DFT results

We ran DFT (r2SCAN) on Ti in place of Si at the coincident-lattice interface between the Si-terminated (111) face of NiSi₂ and the O-terminated (0001) face of α-quartz SiO₂ (solute substitution for Si at a distance of 3.5 Å from the interface plane, one solute per 0.88 nm², 7:4 surface-cell coincidence, 19.1° rotation, strain on SiO₂ 2.4% and 2.4%) (remark: not checked against measurements; an idealized interface, with no sites tried inside the SiO2; the partner has distorted) and found that its ΔE_seg from a substitutional site in bulk NiSi₂ (negative = attractive) is -0.03 eV.

When the Co_Si substitution at the CSL Σ5 (210)[001] symmetric tilt boundary in CaF2-structured NiSi₂ (solute on the Si site 0.7 Å away from the interface plane, boundary area of 1.30 nm² per solute atom) is calculated with DFT (r2SCAN) (remark: not checked against measurements; the solute relaxes over 1 Å off that site), the ΔE_seg from a substitutional site in bulk NiSi₂ (negative = attractive) is -0.43 eV.